Calculated properties

Formula, Symmetry, Case, Method, Result
L21 TiCu2Al, -, +3% uniaxial deformation along [110], LDA, calculated band gap 0.00 eV
Ga3AlN3As, Pm, (001)-plane biaxial strain: +2.4%, vdW-DF-cx, density of states within about 0.2 eV of the Fermi level 0.043 states/eV per atom